Within r2SCAN+rVV10, La3Pd2Sb4 (space group C2/m) is found to have a real part of the relative permittivity at 633 nm of 4.8 and an imaginary permittivity ε″ at 633 nm of 17.
orthorhombic lanthanum gold antimonide LaAu2Sb (space group Pmmn) was studied in r2SCAN meta-GGA, where its formation enthalpy equals -0.76 eV atom⁻¹.